First-principles data

According to r2SCAN+U, LaAgCu2F8 (I-4, No. 82) has a net magnetization of 0.17 μB/atom.

At the r2SCAN+U level, RaCr(PO4)2 (C2/m, No. 12) shows a net magnetization of 0.17 μB/atom.

At the r2SCAN+U level, YVW2O8 (P2/c) shows a net magnetization of 0.33 μB/atom.

At the DFT-r2SCAN level, Li3Sc2USe6 (C2/m, No. 12) shows a net magnetization of 0.00 μB/atom.

At the DFT-r2SCAN level, Cr2Pd9Sn (P4/mmm, No. 123) shows a net magnetization of 0.00 μB/atom.

At the DFT-r2SCAN level, Ti2AuAl (P4/mmm, No. 123) shows a net magnetization of 0.52 μB/atom.

According to r2SCAN+U, CrZrSnO6 (P4_2nm, No. 102) has a net magnetization of 0.00 μB/atom.

At the r2SCAN+U level, Sr2La2MgMnO8 (Pmm2, No. 25) shows a net magnetization of 0.00 μB/atom.

At the DFT-r2SCAN level, FeRh2Al8 (Immm, No. 71) shows a net magnetization of 0.00 μB/atom.

At the r2SCAN+rVV10 level, FrYMnSe3 (Cmcm, No. 63) shows a net magnetization of 0.00 μB/atom.

According to r2SCAN+U, RbNiSbF6 (P3, No. 143) has a net magnetization of 0.22 μB/atom.

According to DFT-r2SCAN, YSc5In3 (P63/mcm) has a net magnetization of 0.30 μB/atom.

At the r2SCAN+U level, La2CuPtO6 (P2_1/m, No. 11) shows a net magnetization of 0.00 μB/atom.

According to r2SCAN+rVV10, RbGdTe2 (R-3m, No. 166) has a net magnetization of 0.00 μB/atom.

At the DFT-r2SCAN level, MnRh2Al3 (P4/mmm) shows a net magnetization of 0.44 μB/atom.

According to DFT-r2SCAN, KAg4Hg3F12 (Im-3, No. 204) has a net magnetization of 0.05 μB/atom.

At the DFT-r2SCAN level, AgIrF7 (Pnma, No. 62) shows a net magnetization of 0.00 μB/atom.

According to DFT-r2SCAN, Sc4RhSb (P21/m) has a net magnetization of 0.31 μB/atom.

At the DFT-r2SCAN level, LiFe6Ge4 (R-3m, No. 166) shows a net magnetization of 0.00 μB/atom.

At the r2SCAN+U level, Rb4AcNp3O12 (C2/m) shows a net magnetization of 0.00 μB/atom.

At the r2SCAN+rVV10 level, Cs2Np2PuTe6 (C2/m, No. 12) shows a net magnetization of 1.09 μB/atom.

At the r2SCAN+rVV10 level, MnCrSe4 (P2/m, No. 10) shows a net magnetization of 0.88 μB/atom.

At the DFT-r2SCAN level, Sc8Ni2In (C2/m, No. 12) shows a net magnetization of 0.28 μB/atom.

According to r2SCAN+rVV10, Ba2NiUS5 (Cmc2_1, No. 36) has a net magnetization of 0.00 μB/atom.